1. NH2- and NH-covered beta-phase Si3N4(0001) (6.0 and 6.0 per nm², respectively), Zr atom (in C6H18N3Zr; bonded to 3 N, and to 2 N of the surface) of the adsorbed product of the step N-Zr(NEtMe)3* + NH3 → N-Zr(NH2)(NEtMe)2* + HNEtMe (earlier: Zr(NEtMe)4 binds at N-H and loses NEtMe as HNEtMe), adsorption density 0.67 nm⁻²: r²SCAN ΔSCF on r²SCAN+rVV10 geometries (remark: its lab check passed, but had no case like this; its calibration, in a metal, may not carry over; the product may have lower forms; less sure for a transition metal in a compound) BE(Zr 3d5/2) relative to E_vac of the surface prior to adsorption (single-line experimental calibration) 184.19 eV
2. bare monoclinic ZrO2(-111), surface Zr atom (bonded to 6 O, and to S of the adsorbate; 1.3 Å below the adsorbate-free surface's top heavy atom) beside reacted MeSH (split into CH3S (on Zr) and H (on O)), coverage 0.75 per nm²: r²SCAN ΔSCF on r²SCAN+rVV10 geometries (remark: its lab check passed, but had no case like this; its calibration, in a metal, may not carry over; other products may be lower; less sure for a transition metal in a compound) BE(Zr 3d5/2) relative to E_vac of the surface prior to adsorption (single-line experimental calibration) 186.54 eV